Computed values

When CaMgCu (P4/nmm) is calculated with MACE-MPA-0 (machine-learned potential), the arithmetic mean of the Voigt and Reuss shear moduli is 15.93 GPa, the isotropic Young's modulus in the Voigt–Reuss–Hill (VRH) scheme is 41.47 GPa, the single-crystal elastic constant C11 is 45.34 GPa, the single-crystal elastic constant C12 is 30.35 GPa, the single-crystal elastic constant C13 is 28.16 GPa and the single-crystal elastic constant C33 is 50.06 GPa.
When Sc2Se2Te (Immm) (+1% equibiaxial strain in (100)) is calculated with DFT-r2SCAN, the atomic volume is 28 Å³ per atom.